compound; case; method; remark; areal density of Al(film)–Si(electrode) contacts [per nm²]; shortest contact distance between film Al and electrode Si atoms [Å]; average contact length d_avg from aluminum in the film to silicon in the electrode [Å]; areal density of Al(film)–Mo(electrode) contacts [per nm²]; shortest contact distance between film Al and electrode Mo atoms [Å]; average contact length d_avg from aluminum in the film to molybdenum in the electrode [Å]
wurtzite-type AlN(0001) layer contacted on both sides by grounded MoSi2(110) electrodes; 8 cation planes thick, tetragonal MoSi2 strained to fit the film, abrupt single-domain model, at the interface that the polarization points toward; r²SCAN+rVV10; "not checked against measurements; an electrode reconstructed"; 8.0; 2.47; 2.67; 9.3; 2.64; 2.91